Simulation summary

formula & symmetry & method & result \\
\hline
monoclinic CaNiCo$_{2}$O$_{6}$ & Cm & r2SCANh & r2SCANh band gap 2.25 eV \\
Cd3FeSe4 & Pmm2 & r2SCANh & r2SCANh band gap 1.38 eV; difference between the direct and fundamental band gaps (r2SCANh) 0.26 eV \\
cubic Ba$_{2}$CuTaO$_{6}$ & Fm$\bar{3}$m & r2SCANh & r2SCANh band gap 1.74 eV; difference between the direct and fundamental band gaps (r2SCANh) 0.07 eV \\